Calculated properties

Task: estimate the rev-vdW-DF2 result for the step in which adsorbed CHCHCHCHCHO and adsorbed O react to give adsorbed CHCHCCHCHO and adsorbed OH on Ru(0001).
Answer: TS C···H distance (bond cleavage) 1.54 Å, hydrogen-oxygen distance in the activated complex (bond being formed) 1.31 Å, modulus of the imaginary harmonic frequency of the transition structure on a rigid slab 1646 cm^-1, Bader charge on the adsorbate in the transition state (net) -1.66 e and ZPE difference between transition state and initial state -0.14 eV

Task: estimate the r²SCAN+rVV10 result for vacancy-compensated Sc-doped Pca2₁ Hf0.5Zr0.5O2, Sc on 6.25% of cation sites and vacancies on 1.56% of O sites (ε = 0% (biaxial), (111) film, Hf15Zr15Sc2O63 SQS supercell, uniform P reversal, spacer and polar layers trading places).
Answer: V/N_cation at the transition state 33.41 Å^3 and calculated band gap (at the transition state) 4.3 eV

Q: What does r²SCAN give for interstitial H in non-crystalline InGaZnO4 (charge: -1, geometry: hydroxyl, O–Ga: 1.89 Å, O–In: 2.25 Å, H to next O: 1.77 Å) (remark: a learned potential made the glass; this method's wavenumbers just missed their lab check)?
A: The harmonic wavenumber of the O–H stretching mode is 3300 cm^-1, the length of the O–H bond is 0.987 Å and the Bader charge of the hydrogen atom is 0.63 e.

Q: What does transition-state theory on ωB97M-V//r²SCAN+rVV10 give for the reaction O-H* + HfI4 → O-HfI3* + HI at a full inhibitor layer of bis(dimethylamino)dimethylsilane (bound by SiMe2(NMe2)2 + H* → SiC4H12N* + C2H7N; 1.7 per nm²), less one molecule per cell, on amorphous HfO2 surface with an OH density of 6.7 nm⁻² (supercell area 1.19 nm², p_gas = 10 Pa) (remark: not checked against measurements; from a constrained structure, not a true saddle; one patch of a glass that a learned potential made; other bonds change too; the top may be a constrained point on the way into the layer; with estimated vibrations)?
A: The common logarithm of the rate coefficient for the reverse process (per second) at 250 °C is 0.9.

Q: What does RPBE ΔSCF on r²SCAN+rVV10 geometries give for an N atom (bonded to 3 C; one of 2 alike) of intact adsorbed 1,3-dimethylimidazol-2-ylidene on Mo(110) surface with a 1/2 ML (2×1) oxygen overlayer in threefold sites (at a coverage of 0.89/nm²) (remark: its lab check passed, but had no case like this)?
A: The N 1s XPS peak position on a Fermi-referenced binding-energy scale calibrated with one measured line is 400.65 eV.

Q: What does r²SCAN+rVV10 give for BuPO3H2 adsorbed on amorphous SiO2 with 4.1 Si-CH3 per nm² (coverage 0.69 per nm², intact) (remark: not checked against measurements; one small patch, and a learned potential made the glass)?
A: The E_slab+ads − E_slab − E_ads,free is -0.96 eV.

Q: What does RPBE//r²SCAN+rVV10 give for the reaction RuCpEt(CO)2 → C9H9O2Ru* + H* (by C-H scission; RuCpEt(CO)2 = dicarbonyl(cyclopentadienyl)(ethyl)ruthenium) on bare C54-TiSi2(001) (1.57 nm² cell) (remark: r2SCAN+rVV10 missed its lab check on barriers; the slab has a lower form)?
A: The apparent activation energy relative to the separated reactants is 0.60 eV.

Q: What does transition-state theory on r²SCAN-D4//PBE0-D3(BJ) give for the gas-phase reaction Hf(nPr)(NMe2)3 → HfH(NMe2)3 + propene (remark: not checked against measurements)?
A: The base-10 logarithm of the high-pressure limiting rate constant (in s⁻¹) at 200 °C is -1.4, the base-10 logarithm of the high-pressure limiting rate constant (in s⁻¹) at 300 °C is 1.1 and the base-10 logarithm of the high-pressure limiting rate constant (in s⁻¹) at 400 °C is 3.0.

Q: What does PBE0-D3(BJ)/SMD//B3LYP-D4 with no outer waters give for the aqueous binding of C3H2O4²⁻ to [Ba(H2O)9]²⁺ yielding [Ba(C3H2O4)(H2O)6] + 3 H2O (ligand, in any protonation state: malonate) (remark: the same calculation in ωB97M-V/SMD missed its lab check; the method's mean absolute error on like measurements is 8.8 log units)?
A: The log10 of the association constant at 25 °C is 7.5.

Q: What does HSE06-D3(BJ)//r²SCAN+rVV10 give for the reaction Si-H* + SiH(NMe2)3 → Si-SiH(NMe2)2* + HNMe2 (ligand exchange on a hydrogen-ended surface) on Si(100)-2×1 with both atoms of every dimer capped by a single H (cell cross-section 1.18 nm² parallel to the surface) (remark: not checked against measurements)?
A: The adsorption energy of the reactant before it reacts (negative values mean binding) is -0.66 eV, the energy of reaction between isolated reactants and isolated products is -0.12 eV, the reaction energy from separated reactants to adsorbed products, before desorption is -0.47 eV and the ΔE_des of the gaseous product is 0.34 eV.

Task: estimate the r²SCAN-D4/SMD//B3LYP-D4 result for the aqueous cleavage of the Si-N bond of Si(NH2)2F-NHSiH3 (a cluster model of silicon nitride) by HF2⁻ (2 further explicit waters, etchant at 1 mol/L, associative path) (remark: this method missed its lab check; the change with temperature is unreliable; probably overstates the barrier, as another protonated group would leave first; ωB97M-V's Si-N barriers are far below those from measured etch rates).
Answer: lg(k/s⁻¹) per bond from Eyring theory at 80 °C and c(etchant) = 1 mol/L 4.3

Task: estimate the LAK + Landauer transport result for interstitial S at the asymmetric 52.2° grain boundary (3 -4 0)/(2 -11 10) (Σ75) in fcc Cu (site ranked 33 of 62 from the most stable by a learned potential, 1.04 solute atoms per nm²) (remark: the same calculation in r2SCAN missed its lab check on pure metals' clean boundaries; the solute changed the boundary's structure).
Answer: additional specific resistance due to the solute 0.112 fΩ m², resistance-area product 0.314 fΩ m², mean electron reflection probability 26.8 % and Landauer G/A 0.8536 ×10¹⁵ S/m²

Task: estimate the r²SCAN result for an O vacancy near the interface of amorphous SiO2 on amorphous InGaZnO4 (1.6 Å into the amorphous SiO2 from interface 1, at a site bonded to 2 Si + 1 Zn) (remark: one site in one model; one charge is only metastable; the same calculation in HSE06 missed its lab check).
Answer: +2/0 trap level above the valence band edge of amorphous InGaZnO4 2.22 eV

Q: What does RPBE//rev-vdW-DF2 give for decomposition of surface-bound Mo(PF3) to Mo* and PF3* on Si-terminated tetragonal MoSi2 (112) (remark: the top lies below the separated reactants or products)?
A: The activation energy from the adsorbed reactant is 1.25 eV.

Q: What does ωB97M-V//PBE0-D3(BJ) give for the gas-phase reaction GaMe2(NHMe) → GaHMe2 + HN=CH2 (remark: not checked against measurements)?
A: The ΔH‡ (298 K), one step is 163.7 kJ/mol, the ΔG‡ (298 K, 1 bar), one step is 168 kJ/mol, the ΔG‡ (500 K, 1 bar), one step is 170 kJ/mol and the ΔG‡ (700 K, 1 bar), one step is 172 kJ/mol.

Q: What does r²SCAN give for Cu_{i} in alpha-aluminum oxide (charge state +1) (remark: such values missed their lab check)?
A: The mean initial-state O 1s binding energy shift of 6 atoms at 2.1 Å from the defect centre, relative to the pristine crystal is 0.80 eV and the initial-state shift in O 1s core-electron binding energy (ΔCEBE) from its perfect-crystal value, for a single atom 3.3 Å from the defect center is 0.46 eV.